Computed values

formula & symmetry & case & theory & remark & result \\
\hline
ReWCaNaO8 & No. 82 & - & r2SCAN meta-GGA & - & ΔH_f -2.4 eV per atom \\
W7Ti2La4O27 & No. 150 & wavelength: 633, thickness: 10 & r2SCAN meta-GGA & - & minimum plasma energy over polarizations 0.25 eV; photon-energy span of the optically clear window above the lowest-lying plasmon mode 1.57 eV; 633 nm reflectivity 60 %; plasmonic quality factor −ε_1/ε_2 at 633 nm 1.77; L* colour parameter 53; a* value 43 \\
IrRe2B6 & No. 63 & - & time-dependent LDA & - & energy of the dominant peak in the electron energy-loss spectrum from time-dependent DFT 28.1 eV \\
Ti2N2F & No. 139 & - & r2SCAN meta-GGA & - & ΔH_f -2.3 eV per atom \\
SnCs2GeTe4 & No. 14 & - & r²SCAN+rVV10 & - & BTE-calculated LTC along the a axis at room temperature using r2SCAN 0.20 W/mK; lattice thermal conductivity along the b axis at room temperature (BTE, r2SCAN) 0.23 W/mK; c-axis κ_lat at room temperature from first-principles Boltzmann transport (r²SCAN) 0.24 W/mK; thermal-conductivity-weighted median phonon mean free path at room temperature from r2SCAN BTE calculations 7.9 nm; direction-averaged phonon thermal conductivity of the isotopically pure crystal at room temperature from the Boltzmann transport equation with r2SCAN 0.22 W/mK; four-phonon contribution to the total scattering rate of heat-carrying phonons at room temperature (BTE, r2SCAN) 16.9 % \\
Cs2PbCdBr3Cl3 & R3 & - & HSE06 hybrid DFT & - & calculated band-gap energy 3.2 eV \\
In2Zn4LiNaTe8 & No. 81 & - & HSE06 hybrid DFT & - & volume per atom 32 A^3/atom \\
2H-WSe2 & No. 194 & - & PBEsol, with HSE06's band energies & - & relative contribution of acoustic phonons to the resistivity for conduction electrons, to the nearest 5 per cent 25 %; electron transport lifetime τ_tr 58 fs; electron mobility μ_e along the most favorable axis, from full electron–phonon matrix elements 210 cm²/(V s); n-type Seebeck coefficient magnitude predicted by that model for 10¹⁸ carriers/cm³ 490 uV/K; electron density-of-states effective mass (HSE06) 1.64 m_0; basal-plane electron mobility (tetragonal, trigonal or hexagonal crystal) 200 cm²/(V s) \\
La2Sr3O6 & No. 12 & - & r2SCAN meta-GGA & - & ΔH_f -3.2 eV per atom \\
Bi2ZrLi2 & No. 164 & - & r2SCAN meta-GGA & - & volume per atom 25 A^3/atom \\
GaNiCs2O4 & No. 82 & - & r²SCAN+U & - & largest atom-resolved magnetic moment 1.94 Bohr magnetons; magnetization 0.00 T; energy gain of the FM state over the most stable alternative spin configuration -6 meV per magnetic atom \\
Al4O11As2 & No. 155 & - & HSE06 hybrid DFT & - & calculated smallest valence-to-conduction band separation at the same k-point 4.87 eV \\
AlGaCuF7 & No. 74 & - & the Bethe-Salpeter equation (on r²SCAN's bands) & - & E_b^BSE (lowest singlet exciton) 1.797 eV; exciton singlet–triplet splitting 780.2 meV; oscillator strength of the first bright exciton along its strongest polarization direction 1.2 per nm³; total oscillator strength of the lowest bright exciton 0.40 per nm³; energy difference ΔE between the first non-dark singlet state and the lowest singlet state 1197 meV; energy offset ΔE of the lowest optically bright exciton from the lowest singlet state 1197 meV \\
Cs3BiTe3 & C2/c & - & Boltzmann equation in r²SCAN+rVV10 & - & r2SCAN Boltzmann-equation mean phonon linewidth relative to frequency at room temperature 12.90 % \\
(001)-oriented Al2In4CdAs4Se4 surface & No. 119 & - & r²SCAN+rVV10 & - & surface energy 0.8 J m-2 \\
ZrPb6O8 & No. 139 & - & r2SCAN meta-GGA & - & volume per atom 19 A^3/atom \\
Sr4Sb2Te & I-42d & (100) surface & r²SCAN+rVV10 & - & surface energy 0.7 J m-2 \\
Pt7I8Br6 & No. 64 & - & r²SCAN+rVV10 & - & thermal-conductivity-weighted median phonon mean free path at room temperature from r2SCAN BTE calculations 25.0 nm; four-phonon contribution to the total scattering rate of heat-carrying phonons at room temperature (BTE, r2SCAN) 8.3 % \\
SnAuPtSc2Sb & No. 25 & - & HSE06 hybrid DFT & - & calculated band-gap energy 0.5 eV \\
Fe3Pt & Fm-3m & - & DFT (PBEsol) & - & minimum eigenvalue of the electron-phonon resistivity tensor ρ_e-ph at room temperature 3.67 μΩ·cm; mean current spin polarization ⟨P⟩ (e-ph scattering only) 92 %; magnitude of the mean phonon-limited current spin polarization 92 %; max. current spin polarization P_max over all directions (e–ph scattering only) 92 % \\
Zr4Sc6MgLiN12 & No. 42 & - & r2SCAN meta-GGA & - & bulk modulus 211 GPa \\
ZnMg3Ca2P4 & No. 164 & - & r²SCANh & - & ΔH_f -1.1 eV per atom \\
Re3B & No. 62 & - & r2SCAN meta-GGA & - & total magnetic moment per atom 0.0 Bohr magnetons per atom \\
(114)-oriented In3CuPd2Ti3Li2 surface & No. 119 & - & r2SCAN meta-GGA & may be polar & surface energy 1.6 J m-2 \\
CoTaSi & No. 216 & - & r2SCAN meta-GGA & - & shear modulus 126 GPa; Young's modulus 317 GPa \\
Si26BC24N & Pm & - & r2SCAN meta-GGA & - & calculated band-gap energy 0.0 eV \\
Al3TlTe5 & No. 4 & - & HSE06 hybrid DFT & - & calculated band-gap energy 1.8 eV \\
Fe5Co2S8 & No. 111 & double counting: fixed, bands: r2scan, kelvin: 600, wavelength: 5000 & r²SCAN+DMFT at 600 K with no U on the anions and a fixed double counting & - & paramagnetic gap from the DMFT optics calculation 0.0 eV; DMFT reflectance at 5000 nm 85 %; DMFT absorption coefficient at 5000 nm 28.4 per μm; optical spectral weight ratio SW_DMFT/SW_band (0.5 eV cutoff) 74 %; solar absorptance α_s of a planar surface (DMFT) 42 %; DMFT luminous transmittance of a 10 nm thick metallic film 53 % \\
Ba2HgO4 & I4/mmm & (110) surface & r2SCAN meta-GGA & - & surface energy 0.5 J m-2 \\
NaBeP & P-6m2 & temperature: 300 & Boltzmann equation in PET-MAD, on a structure that the potential relaxed and DFT didn't & - & Tr(κ_L)/3 at room temperature (BTE, ML interatomic potential) 18.19 W/mK; maximum directional lattice thermal conductivity κ_lat at room temperature (BTE with MLIP force constants) 24.09 W/mK; lowest directional lattice thermal conductivity at room temperature from the Boltzmann transport equation with a machine-learning interatomic potential 6.40 W/mK; MLIP-based Boltzmann-transport lattice thermal conductivity anisotropy (highest/lowest direction) at room temperature 3.76; isotopically pure mean κ_L at room temperature (MLIP, BTE) 18.19 W/mK; mean relative phonon linewidth at room temperature (BTE, machine-learning potential) 0.90 % \\
Al5Co4Fe4Si3 & No. 215 & spin-orbit: if heavy & r2SCAN meta-GGA & - & r2SCAN resistivity of a square wire of width 8 nm at room temperature, including any spin-orbit correction 29.6 μΩ·cm \\
Li5RhN4 & P4/m & spin-orbit: if heavy & linear response in r²SCAN & - & total EPC strength 0.56 \\